| Crystal | Space group | System | Functional | Average surface energy of the two slab faces [J/m^2] | Occupied surface-state energy relative to the VBM [eV] | Offset of the empty surface band minimum below the bulk CBM [eV] | Directionally averaged mean tensile surface stress f [N/m] |
|---|---|---|---|---|---|---|---|
| MgSiAsP(001) slab | No. 9 | terminated by a half-occupied layer of MgSi over AsP | r2SCAN | 1.06 | 0.20 | 0.30 | 1.2 |